We ran r²SCAN+rVV10 on the lithium magnesium bismuth telluride LiMg2BiTe [No. 160] and found that its formation enthalpy is -0.7 eV atom⁻¹.

When NaLiHgGe [P-1] is calculated with r²SCAN+rVV10, the formation enthalpy is -0.2 eV atom⁻¹.

When AsTe3 [No. 230] is calculated with r²SCAN+rVV10, the formation enthalpy is 0.1 eV atom⁻¹.

We ran r2SCAN on Zr2Zn2Sn intermetallic [No. 162] and found that its formation enthalpy is -0.4 eV atom⁻¹.